First-principles data

Task: estimate the PBEsol result for Pb2CdSe2Te in Immm.
Answer: enthalpy of formation -0.43 eV atom⁻¹

Q: What does SCAN+rVV10 give for the (11-20) surface of 4H-Ag in P63/mmc (8.6 Å film) (remark: doubtful)?
A: The density of states N(E) averaged over approximately E_F ± 0.2 eV is 0.138 states/eV per atom.

Task: estimate the LDA result for the (100) surface of ZnO in Pnma (8.5 Å film).
Answer: EA 4.92 eV
Experiment gives ZnO (P63mc) an electron affinity of 4.35 eV (approximate).

Q: What does PBEsol give for the (11-20) facet of Ru2Rh2Co3 in R3m (slab thickness = 3.9 Å)?
A: The density of states N(E) averaged over approximately E_F ± 0.2 eV is 1.547 states/eV per atom, the spin polarisation of the electronic states near the Fermi level is -26.26 % and the maximum local spin moment is 1.962 μB.

Q: What does vdW-DF2 give for the point defect Zr_Nb (6-fold site) in Nb3Si2 in P4/mbm (1 out of 18)?
A: The density of states N(E) averaged over approximately E_F ± 0.4 eV is 0.589 states/eV per atom.

Task: estimate the PBEsol result for the (110) facet of ThSi2-type YSi2 in I4_1/amd (slab thickness = 13.8 Å).
Answer: density of states N(E) averaged over approximately E_F ± 0.2 eV 0.467 states/eV per atom

Task: estimate the mBEEF result for the neutral point defect Te_Ti (next to 6 Se) in ordered Hf0.6Ti0.4Se1.8Te0.2 in P3m1 (periodic cell with 45 atoms).
Answer: density of states N(E) averaged over approximately E_F ± 0.4 eV 0.207 states/eV per atom

Task: estimate the r²SCAN result for the point defect Ge_Si in Zn2SiO4-V in Imma (1 out of 4).
Answer: lattice parameter along the a axis 5.769 Å, cell length b 11.58 Å, unit cell dimension c 8.414 Å, average distance from the dopant site to its 4 nearest neighbors 1.769 Å and relative variation of the volume per atom 1.616 %

Q: What does HSE06 give for a slab cut parallel to the (101) plane of TaAs2 (≈10-Å-thick layer)?
A: The density of states N(E) averaged over approximately E_F ± 0.2 eV is 0.334 states/eV per atom.

Task: estimate the PBEsol result for H substituting for O (6-fold site) in T′-La2CuO4 in I4/mmm (1 in 20).
Answer: density of states N(E) averaged over approximately E_F ± 0.4 eV 0.117 states/eV per atom

Q: What does r²SCAN give for a neutral P interstitial in RbVP2S7 in C2 (33-atom cell, from the pure elements)?
A: The defect formation enthalpy ΔH_f is 1.23 eV.

Task: estimate the PBEsol result for the (100) facet of BaPd4Ge4 in I4/m (slab thickness = 8.6 Å).
Answer: work function Φ 3.83 eV

Task: estimate the HSE06+D3 result for a sheet of HfPt2S3Se3 in Cm (3 layers).
Answer: mean NN distance 2.443 Å, thickness d from the bottommost to the topmost atom 15.31 Å and average interlayer spacing 5.929 Å

Task: estimate the PBEsol result for the (10-11) surface of InAu3Sn3 in R-3 (13.1 Å film).
Answer: surface formation energy 0.46 J/m²

Q: What does HSE12 give for the (001) facet of Pd8AuZn2 in C2/m (slab thickness = 11.8 Å)?
A: The calculated energy band gap is 0.00 eV.

Q: What does HISS give for the point defect Pb_Mg in MgTi3C in Pm-3m (1 out of 7)?
A: The density of states N(E) averaged over approximately E_F ± 0.4 eV is 0.408 states/eV per atom.

Q: What does rVV10 give for the point defect Te_Se (site 3 of 3) in ordered NbWS2.5Se1.5 in P1 (1 out of 6)?
A: The substitutional energy is 0.77 eV.

Q: What does PBEsol give for the (010) facet of Nb5Mo in Cmmm (slab thickness = 13.7 Å)?
A: The mean NN distance is 2.730 Å, the slab thickness between the outermost nuclei is 11.29 Å and the smallest interatomic separation is 2.675 Å.

Task: estimate the HSE06 result for a free-standing 2D crystal of PdGeS3 in Cmc2_1 (2-layer stack).
Answer: calculated energy band gap 1.81 eV

Task: estimate the r2SCAN+D3(BJ) result for a sheet of SnPt2Se6 in P-31m (1 layer).
Answer: ionization energy 6.12 eV

Task: estimate the HISS+SOC result for the (11-20) facet of ZrMo2SiC4 in P3m1 (slab thickness = 8.5 Å).
Answer: work function Φ 3.95 eV

Q: What does HSEsol give for the point defect Li_Mg in wurtzite MgTe (25% Li-doped) (remark: doubtful: the moment doesn't fit the electron count, so bands are partly filled on this k-mesh)?
A: The calculated maximum gap around the Fermi energy is 2.257 eV, the calculated gap between the highest occupied and lowest unoccupied levels is 0.000 eV, the net μ_spin per cell is 0.622 μB and the maximum local spin moment is 0.338 μB.
Measurements on undoped MgTe (β, wurtzite, P63mc) find a band gap of 3.49 eV (direct).

Task: estimate the HSE06 result for MgHgZn2Te3Se in Cm.
Answer: enthalpy of formation -0.67 eV atom⁻¹

Q: What does r²SCAN give for the (11-20) surface of ScInAl2N4 in P3m1 (8.3 Å film)?
A: The ionization energy is 4.88 eV.

Task: estimate the r2SCAN-L result for a neutral Mg-on-Sr antisite in SrMgPd5P2 in P4/mmm (36-atom cell, from the pure elements) (remark: doubtful: it includes the strain energy of another functional's geometry).
Answer: defect formation enthalpy ΔH_f 1.62 eV

Q: What does r²SCAN give for the (100) facet of Ir2Sn3 in C2/c (slab thickness = 9.9 Å)?
A: The work function Φ is 4.34 eV.

Task: estimate the HSE06 result for the point defect P_In in InVO4-V (1 out of 4) (remark: doubtful: it includes the strain energy of another functional's geometry).
Answer: substitutional energy -2.49 eV

Q: What does PBEsol give for the point defect Ca_Sr in SrCuAl2 in R-3m (1 out of 8)?
A: The lattice parameter along the a axis is 4.218 Å, the unit cell dimension c is 17.24 Å, the average distance from the dopant site to its 20 nearest neighbors is 3.726 Å and the relative variation of the volume per atom is -0.996 %.

Task: estimate the r²SCAN result for InSn11Ge12Si8 in Cm.
Answer: calculated gap between the highest occupied and lowest unoccupied levels 0.000 eV

Task: estimate the MACE-MPA-0 (machine-learned potential) result for PbCu2O3 in Cmmm.
Answer: cell volume per atom 14.3 Å³ per atom

Task: estimate the MACE-MPA-0 (machine-learned potential) result for ordered SrPbSi0.25Ge0.75 in Pm.
Answer: enthalpy of formation -0.33 eV atom⁻¹

Q: What does HSE06 give for ordered Hf0.5Ti0.5Ni in P2_1/m?
A: The calculated energy band gap is 0.00 eV.